Computed values

1. ordered Zr₀.₅Ti₀.₅Ge (space group P2/m): PET-OMat-S (machine-learned potential) ΔEf -0.5 eV atom⁻¹
2. Hg₂Rh₃Sb (space group P3̄m1): hybrid DFT (HSE06) (remark: without LO-TO splitting) maximum zone-center phonon frequency (no LO-TO splitting) 179 cm-1
3. MnCrV₄ (space group P4/mmm): r2SCAN+rVV10 ΔEf -0.1 eV atom⁻¹
4. In₄Al₃P₄Bi₃ (space group R3m): DFT (PBEsol) average volume per atom 28 Å³/atom
5. ThOHBr (space group R3̄m): HSE06+D3(BJ) calculated Eg^dir 5.061 eV, reciprocal of the direction-averaged inverse hole effective mass 0.709 m₀, Hill shear modulus 35.59 GPa, isotropic Young's modulus in the Voigt–Reuss–Hill (VRH) scheme 87.97 GPa, second-order elastic constant C11 189.1 GPa, second-order elastic constant C12 44.94 GPa
6. ordered Sc₀.₂₅In₀.₅Al₀.₂₅N (space group R3m), -1% biaxial strain parallel to (0001): DFT (r2SCAN) strain-induced change in total energy 3.709 meV/atom, direction-averaged in-plane stress σip (positive for tension) -5.049 GPa
7. gamma′-trinickel aluminide, +1.6% biaxial strain parallel to (001): AM05 lowest optical phonon frequency at Γ (imaginary shown as negative) 203.1 cm-1
8. As2Se3 (space group P-3m1), +1.6% biaxial strain in the (0001) plane: HSE06+D3 (remark: without LO-TO splitting) maximum zone-center phonon frequency (no LO-TO splitting) 260 cm-1
9. SrRhFeB2 (space group I-4m2): DFT-LDA (remark: doubtful: it includes the strain energy of another functional's geometry) ΔEf -0.4 eV atom⁻¹
10. Tl₄H₄TeSe₃ (space group P1): r2SCAN+rVV10 calculated E_gap 0.6 eV
11. ordered W₀.₅Mo₀.₅Ge₀.₂₅Si₁.₇₅ (space group P4mm): HSEsol calculated E_gap 0.0 eV
12. BiHgBaK (space group F4̄3m): hybrid DFT (HSE06) calculated E_gap 1.1 eV